crystal & symmetry & functional & remark & result \\
\hline
Ge$_4$TeSe$_3$ & Pmn2$_1$, #31 & r2SCAN + spin-orbit coupling & The undoped crystal's own electrons and holes change the coefficient by 10 μV/K or more up to 10¹⁸ per cm³ at 600 K and up to 10¹⁹ at 900 K, and the second set's often at heavier doping and lower temperature too. Those values hang on the gap, and on giving electrons and holes the same relaxation time. r2SCAN usually makes a gap too narrow. HSE06 gives these bands a gap of 0.81 eV & undoped carriers of each sign (300 K) 7.2e+13 per cm³; undoped carriers of each sign (600 K) 1.4e+17 per cm³; undoped carriers of each sign (900 K) 2.7e+18 per cm³ \\
bismuth telluride chloride (BiTeCl) & P6$_3$mc, #186 & HSE06 + spin-orbit coupling & - & undoped carriers of each sign (600 K) 1.2e+16 per cm³; undoped carriers of each sign (900 K) 2.8e+17 per cm³ \\
NaPd$_3$Si$_2$ & Imm2, #44 & r2SCAN + spin-orbit coupling & The undoped crystal's own electrons and holes change the coefficient by 10 μV/K or more up to 10²¹ per cm³ at 300 K, up to 10²¹ at 600 K and up to 10²¹ at 900 K, and the second set's often at heavier doping and lower temperature too. Those values, of which some even have their sign reversed, hang on the overlap, and on giving electrons and holes the same relaxation time. HSE06 gives these bands no gap & undoped carriers of each sign (300 K) 1.2e+21 per cm³; undoped carriers of each sign (600 K) 1.3e+21 per cm³; undoped carriers of each sign (900 K) 1.4e+21 per cm³ \\
Tl2GeS3 & P-1 & r2SCAN + spin-orbit coupling & - & undoped carriers of each sign (900 K) 4.8e+15 per cm³ \\
iron trigallide (FeGa$_3$) & P4$_2$/mnm, #136 & HSE06 + spin-orbit coupling & - & undoped carriers of each sign (600 K) 2.3e+16 per cm³; undoped carriers of each sign (900 K) 1.1e+18 per cm³ \\
AgGaSeS & Cc, #9 & r2SCAN + spin-orbit coupling & - & undoped carriers of each sign (600 K) 2.2e+14 per cm³; undoped carriers of each sign (900 K) 2.5e+16 per cm³ \\
Ag$_3$Hg$_2$In$_3$Te$_8$ & P$\bar{4}$, #81 & r2SCAN + spin-orbit coupling & The undoped crystal's own electrons and holes change the coefficient by 10 μV/K or more up to 10¹⁸ per cm³ at 300 K, up to 10¹⁹ at 600 K and up to 10¹⁹ at 900 K, and the second set's often at heavier doping and lower temperature too. Those values, of which some even have their sign reversed, hang on the gap, and on giving electrons and holes the same relaxation time. r2SCAN usually makes a gap too narrow. HSE06 gives these bands a gap of 0.48 eV & undoped carriers of each sign (300 K) 1.2e+17 per cm³; undoped carriers of each sign (600 K) 1.2e+18 per cm³; undoped carriers of each sign (900 K) 4e+18 per cm³ \\
C & R-3m & HSE06 + spin-orbit coupling & - & undoped carriers of each sign (300 K) 2.8e+19 per cm³; undoped carriers of each sign (600 K) 4.6e+19 per cm³; undoped carriers of each sign (900 K) 6.7e+19 per cm³ \\
RuSi4P4 & P1 & r2SCAN + spin-orbit coupling & - & undoped carriers of each sign (900 K) 7.5e+15 per cm³ \\
Ba$_2$MgAsP & Cmc2$_1$, #36 & HSE06 + spin-orbit coupling & - & undoped carriers of each sign (900 K) 4.3e+15 per cm³ \\
diarsenic trisulfide (As$_2$S$_3$) & C2/m, #12 & r2SCAN + spin-orbit coupling & The undoped crystal's own electrons and holes change the coefficient by 10 μV/K or more up to 10¹⁹ per cm³ at 900 K, and the second set's often at heavier doping and lower temperature too. Those values hang on the gap, and on giving electrons and holes the same relaxation time. r2SCAN usually makes a gap too narrow. HSE06 gives these bands a gap of 1.42 eV & undoped carriers of each sign (600 K) 1.6e+16 per cm³; undoped carriers of each sign (900 K) 7.4e+17 per cm³ \\
SnSe$_5$ & C2/m, #12 & r2SCAN + spin-orbit coupling & The undoped crystal's own electrons and holes change the coefficient by 10 μV/K or more up to 10¹⁸ per cm³ at 600 K and up to 10¹⁹ at 900 K, and the second set's often at heavier doping and lower temperature too. Those values, of which some even have their sign reversed, hang on the gap, and on giving electrons and holes the same relaxation time. r2SCAN usually makes a gap too narrow. HSE06 gives these bands a gap of 0.76 eV & undoped carriers of each sign (300 K) 1.1e+15 per cm³; undoped carriers of each sign (600 K) 5e+17 per cm³; undoped carriers of each sign (900 K) 5.7e+18 per cm³ \\
TiAl3-type TaGa$_3$ & - & HSE06 + spin-orbit coupling & - & undoped carriers of each sign (300 K) 3.7e+20 per cm³; undoped carriers of each sign (600 K) 4.5e+20 per cm³; undoped carriers of each sign (900 K) 5.6e+20 per cm³ \\
Er$_2$NiAs$_2$ & P6$_3$/mmc, #194 & r2SCAN + spin-orbit coupling & The undoped crystal's own electrons and holes change the coefficient by 10 μV/K or more up to 10²¹ per cm³ at 300 K, up to 10²¹ at 600 K and up to 10²¹ at 900 K, and the second set's often at heavier doping and lower temperature too. Those values, of which some even have their sign reversed, hang on the overlap, and on giving electrons and holes the same relaxation time. r2SCAN can close a real gap. In the DFT code and without spin-orbit coupling, HSE06 gives these bands no gap & undoped carriers of each sign (300 K) 8.9e+20 per cm³; undoped carriers of each sign (600 K) 9.7e+20 per cm³; undoped carriers of each sign (900 K) 1.1e+21 per cm³ \\
cubic inverse perovskite Ca$_3$SiO & - & r2SCAN + spin-orbit coupling & The undoped crystal's own electrons and holes change the coefficient by 10 μV/K or more up to 10¹⁸ per cm³ at 300 K, up to 10¹⁹ at 600 K and up to 10¹⁹ at 900 K, and the second set's often at heavier doping and lower temperature too. Those values hang on the gap, and on giving electrons and holes the same relaxation time. r2SCAN usually makes a gap too narrow. HSE06 gives these bands a gap of 0.46 eV & undoped carriers of each sign (300 K) 1.2e+17 per cm³; undoped carriers of each sign (600 K) 2.5e+18 per cm³; undoped carriers of each sign (900 K) 9.8e+18 per cm³ \\
NaTlO$_2$ & R$\bar{3}$m, #166 & r2SCAN + spin-orbit coupling & The undoped crystal's own electrons and holes change the coefficient by 10 μV/K or more up to 10¹⁹ per cm³ at 900 K, and the second set's often at heavier doping and lower temperature too. Those values hang on the gap, and on giving electrons and holes the same relaxation time. r2SCAN usually makes a gap too narrow. HSE06 gives these bands a gap of 1.80 eV & undoped carriers of each sign (600 K) 5e+15 per cm³; undoped carriers of each sign (900 K) 3e+17 per cm³ \\
TiPdSi & Pnma, #62 & HSE06 + spin-orbit coupling & - & undoped carriers of each sign (300 K) 1.5e+20 per cm³; undoped carriers of each sign (600 K) 2.5e+20 per cm³; undoped carriers of each sign (900 K) 4.1e+20 per cm³ \\
Sr$_6$N$_2$Te$_3$ & I4/mmm, #139 & r2SCAN + spin-orbit coupling & The undoped crystal's own electrons and holes change the coefficient by 10 μV/K or more up to 10¹⁸ per cm³ at 900 K, and the second set's often at heavier doping and lower temperature too. Those values hang on the gap, and on giving electrons and holes the same relaxation time. r2SCAN usually makes a gap too narrow. HSE06 gives these bands a gap of 1.59 eV & undoped carriers of each sign (600 K) 6.4e+15 per cm³; undoped carriers of each sign (900 K) 4e+17 per cm³ \\
CuPt-ordered GaAlAs$_2$ & R3m, #160 & HSE06 + spin-orbit coupling & - & undoped carriers of each sign (900 K) 9.5e+14 per cm³ \\
chalcopyrite ZnGeSb$_2$ & - & r2SCAN + spin-orbit coupling & The undoped crystal's own electrons and holes change the coefficient by 10 μV/K or more up to 10¹⁸ per cm³ at 300 K, up to 10¹⁹ at 600 K and up to 10²⁰ at 900 K, and the second set's often at heavier doping and lower temperature too. Those values, of which some even have their sign reversed, hang on the gap, and on giving electrons and holes the same relaxation time. r2SCAN usually makes a gap too narrow. HSE06 gives these bands a gap of 0.47 eV & undoped carriers of each sign (300 K) 3.6e+17 per cm³; undoped carriers of each sign (600 K) 4.6e+18 per cm³; undoped carriers of each sign (900 K) 1.6e+19 per cm³ \\
Ba$_2$ZnBiP & P2$_1$/m, #11 & HSE06 + spin-orbit coupling & - & undoped carriers of each sign (600 K) 9.8e+16 per cm³; undoped carriers of each sign (900 K) 1.6e+18 per cm³ \\
NaPdPS4 & I4/mcm & r2SCAN + spin-orbit coupling & The undoped crystal's own electrons and holes change the coefficient by 10 μV/K or more up to 10¹⁸ per cm³ at 900 K, and the second set's often at heavier doping and lower temperature too. Those values hang on the gap, and on giving electrons and holes the same relaxation time. r2SCAN usually makes a gap too narrow. HSE06 gives these bands a gap of 2.25 eV & undoped carriers of each sign (900 K) 5.1e+16 per cm³ \\
HfTiS4 & P2/m & HSE06 + spin-orbit coupling & - & undoped carriers of each sign (600 K) 4.7e+15 per cm³; undoped carriers of each sign (900 K) 3.2e+17 per cm³ \\
In$_3$AsSe$_3$ & Pmn2$_1$, #31 & r2SCAN + spin-orbit coupling & The undoped crystal's own electrons and holes change the coefficient by 10 μV/K or more up to 10¹⁸ per cm³ at 600 K and up to 10¹⁹ at 900 K, and the second set's often at heavier doping and lower temperature too. Those values, of which some even have their sign reversed, hang on the gap, and on giving electrons and holes the same relaxation time. r2SCAN usually makes a gap too narrow. HSE06 gives these bands a gap of 1.01 eV & undoped carriers of each sign (300 K) 1.8e+14 per cm³; undoped carriers of each sign (600 K) 1.1e+17 per cm³; undoped carriers of each sign (900 K) 1.2e+18 per cm³ \\
Hg2CdTe2Se & Cmc21 & HSE06 + spin-orbit coupling & - & undoped carriers of each sign (300 K) 9.5e+15 per cm³; undoped carriers of each sign (600 K) 3.7e+17 per cm³; undoped carriers of each sign (900 K) 1.7e+18 per cm³ \\
SrSnSeS & Pmm2, #25 & HSE06 + spin-orbit coupling & - & undoped carriers of each sign (300 K) 3.7e+14 per cm³; undoped carriers of each sign (600 K) 1.1e+17 per cm³; undoped carriers of each sign (900 K) 1e+18 per cm³ \\
Mg$_2$HgTe$_3$ & Cc, #9 & HSE06 + spin-orbit coupling & - & undoped carriers of each sign (900 K) 3.7e+14 per cm³ \\
CuIn$_2$AsTe$_2$ & I$\bar{4}$m2, #119 & r2SCAN + spin-orbit coupling & The undoped crystal's own electrons and holes change the coefficient by 10 μV/K or more up to 10¹⁹ per cm³ at 300 K, up to 10¹⁹ at 600 K and up to 10²⁰ at 900 K, and the second set's often at heavier doping and lower temperature too. Those values, of which some even have their sign reversed, hang on the gap, and on giving electrons and holes the same relaxation time. r2SCAN usually makes a gap too narrow. HSE06 gives these bands a gap of 0.44 eV & undoped carriers of each sign (300 K) 3.1e+17 per cm³; undoped carriers of each sign (600 K) 1.9e+18 per cm³; undoped carriers of each sign (900 K) 6.1e+18 per cm³ \\
zinc blende ZnPo & - & HSE06 + spin-orbit coupling & - & undoped carriers of each sign (300 K) 6.8e+17 per cm³; undoped carriers of each sign (600 K) 2.4e+18 per cm³; undoped carriers of each sign (900 K) 5.2e+18 per cm³ \\
BaCaZnSb$_2$ & Cmc2$_1$, #36 & r2SCAN + spin-orbit coupling & The undoped crystal's own electrons and holes change the coefficient by 10 μV/K or more up to 10¹⁸ per cm³ at 300 K, up to 10¹⁹ at 600 K and up to 10¹⁹ at 900 K, and the second set's often at heavier doping and lower temperature too. Those values, of which some even have their sign reversed, hang on the gap, and on giving electrons and holes the same relaxation time. r2SCAN usually makes a gap too narrow. HSE06 gives these bands a gap of 0.36 eV & undoped carriers of each sign (300 K) 1e+17 per cm³; undoped carriers of each sign (600 K) 2.5e+18 per cm³; undoped carriers of each sign (900 K) 1e+19 per cm³ \\
BaSb$_2$ & P2$_1$/m, #11 & HSE06 + spin-orbit coupling & - & undoped carriers of each sign (300 K) 1.2e+19 per cm³; undoped carriers of each sign (600 K) 3.8e+19 per cm³; undoped carriers of each sign (900 K) 7.8e+19 per cm³ \\
4H-tin(IV) selenide & P6$_3$mc, #186 & HSE06 + spin-orbit coupling & - & undoped carriers of each sign (600 K) 6.2e+15 per cm³; undoped carriers of each sign (900 K) 3.5e+17 per cm³ \\